compound & space group & system & method & result \\
\hline
orthorhombic CuSiAsTe & Pmn2_1, no. 31 & (010) surface plane, slab: large & r2SCAN & hydrogen adsorption energy calculated with the r²SCAN functional 0.51 eV \\
Ni9CdInSnN3 & P3m1 & (01-11) surface, slab: large & r2SCAN & hydrogen adsorption energy calculated with the r²SCAN functional -0.39 eV \\
tetragonal In3Ir & P4_2/mnm, no. 136 & (111) surface plane & r2SCAN & hydrogen adsorption energy calculated with the r²SCAN functional -0.52 eV; sulfur adsorption energy calculated with the r²SCAN functional -1.11 eV; E_ads(H) − E_ads(S) (r2SCAN) 0.59 eV \\
orthorhombic Hg3AgPd4 & Cmmm, no. 65 & - & r2SCAN & hydrogen adsorption energy calculated with the r²SCAN functional -0.35 eV \\
AlTi9N12 & C2/m & (132) surface, slab: large & r2SCAN & hydrogen adsorption energy calculated with the r²SCAN functional -0.62 eV; energy of adsorption of OH (r²SCAN meta-GGA) -0.76 eV; E_ads(H) − E_ads(OH) (r²SCAN) 0.13 eV \\
orthorhombic Al3Au4Cu2 & Imm2, no. 44 & (310) surface plane, slab: large & r2SCAN & hydrogen adsorption energy calculated with the r²SCAN functional 0.03 eV; energy of adsorption of CO (r²SCAN meta-GGA) -0.70 eV; E_ads(H) − E_ads(CO) (r²SCAN) 0.73 eV \\
triclinic Cu8Pt & P-1, no. 2 & - & r2SCAN & hydrogen adsorption energy calculated with the r²SCAN functional -0.45 eV; E_ads(H) − E_ads(S) (r2SCAN) 1.06 eV \\
monoclinic Ni4Ge3Si & P2_1/m, no. 11 & (012) surface plane & r2SCAN & hydrogen adsorption energy calculated with the r²SCAN functional -0.60 eV; oxygen adsorption energy calculated with the r²SCAN functional -0.17 eV; E_ads(H) − E_ads(O) (r2SCAN) -0.43 eV \\
triclinic Cu5Ni11Ba4Cs4SiAs15 & P1, no. 1 & (001) surface plane, slab: large & r2SCAN & hydrogen adsorption energy calculated with the r²SCAN functional -0.26 eV \\
rock salt lanthanum monoxide & - & (100) surface plane, slab: large & r2SCAN & hydrogen adsorption energy calculated with the r²SCAN functional -0.68 eV; energy of adsorption of CH3 (r²SCAN meta-GGA) -0.04 eV; E_ads(H) − E_ads(CH3) (r²SCAN) -0.64 eV \\
monoclinic FeNi2Te4 & C2/m, no. 12 & (001) surface plane, slab: large & r2SCAN & hydrogen adsorption energy calculated with the r²SCAN functional 0.57 eV; sulfur adsorption energy calculated with the r²SCAN functional 0.86 eV; E_ads(H) − E_ads(S) (r2SCAN) -0.28 eV \\
Ir6InSn2B3 & P-62m & (0001) surface, slab: large & r2SCAN & hydrogen adsorption energy calculated with the r²SCAN functional -0.35 eV; sulfur adsorption energy calculated with the r²SCAN functional -1.06 eV; E_ads(H) − E_ads(S) (r2SCAN) 0.71 eV \\
thiospinel CuTi2S4 & Fd-3m & (100) surface, slab: large & r2SCAN & hydrogen adsorption energy calculated with the r²SCAN functional 0.32 eV; energy of adsorption of OH (r²SCAN meta-GGA) -0.54 eV; E_ads(H) − E_ads(OH) (r²SCAN) 0.87 eV \\
orthorhombic GaInPt2 & Pmmn, no. 59 & (001) surface plane, slab: large & r2SCAN & hydrogen adsorption energy calculated with the r²SCAN functional -0.20 eV; sulfur adsorption energy calculated with the r²SCAN functional -0.22 eV; E_ads(H) − E_ads(S) (r2SCAN) 0.02 eV \\
NiTe2 & P63/mmc & (0001) surface, slab: large & r2SCAN & hydrogen adsorption energy calculated with the r²SCAN functional 0.58 eV \\
orthorhombic AlGaFe6 & Cmmm, no. 65 & (130) surface plane & r2SCAN & hydrogen adsorption energy calculated with the r²SCAN functional -1.00 eV; chlorine adsorption energy calculated with the r²SCAN functional -2.13 eV; E_ads(H) − E_ads(Cl) (r2SCAN) 1.13 eV \\